DFT results

[PBEsol+SOC] Cu4Ge in P4/nbm (remark: doubtful: it relaxed to a cell whose proportions differ from the given one's by over 8%): mean atomic volume = 13.2 Å^3/atom
[r²SCAN] CaCuSb2 in P4/nmm: enthalpy of formation = -0.55 eV/atom
[HSE06+D3(BJ)] C9H9ClO3 in P21, at 1.5 GPa: calculated bandgap = 4.18 eV
[r²SCAN] Nb2WTiO8 in Cmmm: bulk modulus B0 = 260 GPa
[MACE-MPA-0 (machine-learned potential)] LaBiAl2O6 in P-3m1: mean atomic volume = 13.4 Å^3/atom
[TPSSh] tetragonal WO3 in P4/ncc (remark: doubtful: the cell's symmetry or starting geometry may have kept it from a lower structure): calculated bandgap = 1.33 eV; vs experimental value: WO3 (P21/c): band gap = 2.7 eV (n-type)
[HSE] RbLiH2Br2Cl2 in P1: mean atomic volume = 27.4 Å^3/atom
[WC] TaMnGe in P-62m: calculated bandgap = 0.00 eV
[DD-r2SCANH] CaAgTeF in P4/nmm, under uniaxial strain of -1% in the [001] direction: calculated lowest direct bandgap = 2.587 eV
[HSE] Pt5Cu in P4/mmm: mean atomic volume = 14.6 Å^3/atom
[PET-MAD-S 1.6 (machine-learned potential)] SnTe in F-43m: ΔE (vs. I4/mmm phase) = 289.1 meV atom⁻¹
[HSE03] SiGe5O12 in Cm: calculated lowest direct bandgap = 5.299 eV